Simulation summary

rev-vdW-DF2 run on fluorine atom adsorbed on the (100) surface of copper, 5.1 F/nm² adlayer (3 per cell), weakest-bound atom in its most stable position, in the presence of the other adatoms finished: largest displacement of a host atom (in the cell, from all its F atoms together) = 0.12 Å, strain energy of the host lattice (in the cell, from all its F atoms together) = 0.14 eV
rev-vdW-DF2 run on F absorbed interstitially just beneath the TiSi(210) surface with Si/Ti termination, axes b < c < a, the most weakly bound atom of an adsorbed layer of 5.1 F atoms/nm² (5 per cell), with the others left on the surface, most stable site 2.15 to 4.3 Å deep finished: largest displacement of a host atom (in the cell, from all its F atoms together) = 0.86 Å, strain energy of the host lattice (in the cell, from all its F atoms together) = 3.75 eV
rev-vdW-DF2 run on F adsorbed on Co/Si-terminated CoSi₂(110), 4.9 F/nm² adlayer (4 per cell), weakest-bound atom in its most stable position, in the presence of the other adatoms finished: largest displacement of a host atom (in the cell, from all its F atoms together) = 0.18 Å, strain energy of the host lattice (in the cell, from all its F atoms together) = 0.59 eV
rev-vdW-DF2 run on subsurface interstitial H under the Al/Ru-terminated RuAl(110) surface, 1.3 H atoms/nm², most stable site up to 2.15 Å deep finished: largest displacement of a host atom = 0.26 Å, strain energy of the host lattice = 0.27 eV
rev-vdW-DF2 run on transition state for O diffusion into Si/Ti-terminated Ti₅Si₃(0001), O areal density 2.1 nm⁻², path endpoints: lowest-energy subsurface sites ≤ 2.15 Å and 2.15–4.3 Å deep finished: largest displacement of a host atom = 0.66 Å, strain energy of the host lattice = 1.00 eV
rev-vdW-DF2 run on the transition state for diffusion of N into the Si-terminated C49-TiSi2(021) surface, axes a < c < b, 1.2 N atoms/nm², between its most stable site on the surface and that up to 2.37 Å deep (remark: the real surface would probably be partly covered by its own adatoms) finished: largest displacement of a host atom = 0.52 Å, strain energy of the host lattice = 1.11 eV
rev-vdW-DF2 run on subsurface interstitial Cl under the Si-terminated NbSi2(10-12) surface, 1.0 Cl atoms/nm², most stable site 2.15 to 4.3 Å deep (remark: metastable, as a structure with a displaced host atom lies over 1 eV lower) finished: largest displacement of a host atom = 0.87 Å, strain energy of the host lattice = 3.94 eV